Calculated properties

| Compound | Space group | Theory | Remark | Result |
|---|---|---|---|---|
| AgCuGeSeTe2 | P21 | DFT (LDA) | doubtful: the gap is so narrow that the bands may be crossed or inverted | computed E_gap 0.09 eV |
| As4BiGa5 | Imm2 | DFT-PBEsol | - | compression modulus 61 GPa |